DFT results

| Compound | Space group | Case | Method | Result |
|---|---|---|---|---|
| monoclinic Hf2Te6V | C2/m | - | rVV10 | density of states within about 0.2 eV of the Fermi level 0.558 states/eV per atom; spin polarisation near the Fermi level 62.21 %; shear modulus (Hill average) 11.87 GPa; Young's modulus (Hill average) 31.36 GPa; largest spin moment on one atom 1.654 μB; Poisson's ratio (Hill average) 0.321 |
| MoAu5 | P-62m | +2% biaxial strain in the (0001) plane | GGA-PBEsol | net moment 0.11 μB per atom |
| orthorhombic AlBa3GaSn2 | Imm2 | - | BEEF-vdW | volume 36.3 Å³ per atom |
| trigonal C6Mn2P6Ru | P-31m | - | HSE | largest spin moment on one atom 4.069 μB |